{"compound": "thermal atomic layer deposition of rhodium on Rh(111) from dicarbonyl(ethylcyclopentadienyl)rhodium with O2 as the co-reactant", "system": "doses: 10 Pa for 2 s then 100 Pa for 10 s, with 5 s purges", "method": "a mean-field microkinetic model on optB88-vdW//rev-vdW-DF2 (worse than guessing on published processes)", "remark": "this model missed its lab check; the model has no sink for the precursor's carbon, so any that stays limits growth; self-limited growth", "net GPC (Rh, 200 °C) [atoms/nm²]": 4.1, "net GPC (Rh, 300 °C) [atoms/nm²]": 15}
{"compound": "thermal ALD of RhSi on Si-terminated MnP-type RhSi(011) (axes b < a < c) from RhCl3, then Si2H6", "system": "doses: 10 Pa for 2 s then 100 Pa for 10 s, with 5 s purges", "method": "a mean-field microkinetic model on RPBE//rev-vdW-DF2 (worse than guessing on published processes)", "remark": "this model missed its lab check; growth from the precursor alone may be false; some by-products' volatility is assumed; saturation is unsure, as dense layers rebuild the surface; unlimited, CVD-like growth from an endless supply of gas, off the film's composition; the amount may depend on the film's assumed reach", "net GPC (Rh, 100 °C) [atoms/nm²]": 5.1, "net GPC (Si, 100 °C) [atoms/nm²]": 3.4}